At the r2SCAN level, Ta at the fcc Rh Σ9 (114)[1-10] symmetric tilt GB (1 solute atom per 1.23 nm²) (remark: this method missed its lab check) shows a segregation energy from a substitutional site in bulk Rh (negative if bound) (most stable site) of -0.41 eV.